Calculated properties

When a Ga atom (bonded to 5 O; 2.80 Å from the defect) at interstitial H (charge -1; as a hydroxyl; nearest metals Zn at 2.3 Å, Ga at 2.5 Å, In at 2.7 Å, In at 2.7 Å and In at 2.7 Å) in amorphous In-Ga-Zn oxide (In:Ga:Zn = 3:2:1) is calculated with HSE06 on r2SCAN geometries (remark: such values missed their lab check; a learned potential made the glass; it may ionize in a larger cell; metals trap two of the electrons, and in HSE06 such forms are almost never as stable as charge +1; includes a lasting rearrangement of the glass), the ⁷¹Ga quadrupole coupling C_Q (eQV_zz/h) is 16.7 MHz.